Compound & Method & Remark & ion-clamped dielectric constant of the film perpendicular to its plane \\
\hline
Mo(110) covered by CaF$_{2}$(110) & r²SCAN+rVV10 & this method missed its lab check & 2.21 \\
body-centered cubic W(110) covered by trigonal SiO$_{2}$(10$\bar{1}$0) & r²SCAN+rVV10 & this method missed its lab check & 2.43 \\
Ta(100) covered by t-HfO$_{2}$(001) (distorted by relaxation) & r²SCAN+rVV10 & this method missed its lab check & 4.53 \\
hexagonal Co(0001) covered by MgO(100) & r²SCAN+rVV10 & this method missed its lab check & 3.02 \\
hexagonal Co(10$\bar{1}$0) covered by LaOBr(001) & r²SCAN+rVV10 & carriers leaked into the film; this method missed its lab check & 4.27 \\
Pnma YScO3(001) on Im-3m Fe(110) & r²SCAN+rVV10 & this method missed its lab check & 4.44 \\
Pd(100) covered by BeO(10$\bar{1}$0) & r²SCAN+rVV10 & this method missed its lab check & 2.95 \\
Fe(110) covered by LaLuO$_{3}$(100) & r²SCAN+rVV10 & this method missed its lab check & 4.44 \\
Ru(0001) covered by Mg(OH)$_{2}$(0001) & r²SCAN+rVV10 & this method missed its lab check & 2.56 \\
monolayer MoTe$_{2}$ covered by cubic HfO$_{2}$(111) & r²SCAN+rVV10 & this method missed its lab check & 4.93 \\
Ti(0001) covered by hexagonal Si$_{3}$N$_{4}$(10$\bar{1}$0), which rearranged & r²SCAN+rVV10 & this method missed its lab check & 4.02 \\
P42/mnm MgF2(101) on Fm-3m Rh(111) & r²SCAN+rVV10 & this method missed its lab check & 1.98 \\
Ru(10$\bar{1}$1) covered by cubic C(100) & r²SCAN+rVV10 & carriers leaked into the film; this method missed its lab check & 5.88 \\
Fe(110) covered by ScAlN$_{2}$(110) & r²SCAN+rVV10 & this method missed its lab check & 5.37 \\
Ir(111) covered by trigonal SiO$_{2}$(10$\bar{1}$0) & r²SCAN+rVV10 & this method missed its lab check & 2.43 \\
Ta(100) covered by AlN(11$\bar{2}$0) & r²SCAN+rVV10 & this method missed its lab check & 4.20 \\